Computed values

Task: estimate the DFT-PBEsol result for ordered Ta0.5Nb0.5Co2 (P-6m2, hexagonal) (spins ferromagnetic).
Answer: magnetic moment per atom 0.27 Bohr magnetons per atom

Task: estimate the PBE+D3(BJ) result for VHfSe4 (P2/m, monoclinic) (+1.5% biaxial strain in the (100) plane, other dimensions held).
Answer: magnetic moment per atom 0.19 Bohr magnetons per atom

Task: estimate the PBE+U result for Ni2K6O5 (C2/m, monoclinic).
Answer: magnetic moment per atom 0.00 Bohr magnetons per atom

Task: estimate the PW91 result for NbTiO4 (P-4m2, tetragonal) (at 3 GPa).
Answer: magnetic moment per atom 0.15 Bohr magnetons per atom

Q: What does DFT-r2SCAN give for NiFe2 (I4/mmm, tetragonal)?
A: The magnetic moment per atom is 2.08 Bohr magnetons per atom.

Q: What does DFT-PBEsol give for AgCo (Fdd2, orthorhombic)?
A: The magnetic moment per atom is 0.86 Bohr magnetons per atom.

Task: estimate the DFT-PBE result for Zn4MnS5 (P3m1, trigonal) (+1.5% shear strain between [0001] and [1-100]).
Answer: magnetic moment per atom 0.50 Bohr magnetons per atom

Q: What does DFT-PBE give for wolframite-type WFeO4 (+0.8% uniaxial strain along [001])?
A: The magnetic moment per atom is 0.67 Bohr magnetons per atom.

Experiment gives Mn2Sb (P4/nmm) a saturation moment per atom of 0.624 μB.
Q: What does DFT-PBEsol give for Mn2Sb (P4/nmm, tetragonal) (remark: not the ground state)?
A: The magnetic moment per atom is 1.65 Bohr magnetons per atom.

Task: estimate the DFT-PBE result for Fe6Cr6B (Fd-3m, cubic).
Answer: magnetic moment per atom 0.29 Bohr magnetons per atom

Q: What does DFT-PBEsol give for Sn2Fe3Mn3N2 (P-4m2, tetragonal) (+1.6% biaxial strain in the (100) plane)?
A: The magnetic moment per atom is 1.18 Bohr magnetons per atom.

Q: What does rSCAN give for Fe3AsO7 (R3m, rhombohedral) (spins ferromagnetic)?
A: The magnetic moment per atom is 1.36 Bohr magnetons per atom.

Task: estimate the DFT (LDA) result for CrIrK6F12 (R-3m, rhombohedral).
Answer: magnetic moment per atom 0.15 Bohr magnetons per atom

Q: What does DFT-PBEsol give for MnCs2S2 (Ibam, orthorhombic) (+2% uniaxial strain along [001])?
A: The magnetic moment per atom is 1.00 Bohr magnetons per atom.

Q: What does DFT (LDA) give for Mn2Sb2Te5 (P-3m1, trigonal) (+1.5% shear strain between [1-100] and [0001])?
A: The magnetic moment per atom is 1.09 Bohr magnetons per atom.

Q: What does DFT-r2SCAN give for Ca2MgOsO6 (Fm-3m)?
A: The magnetic moment per atom is 0.20 Bohr magnetons per atom.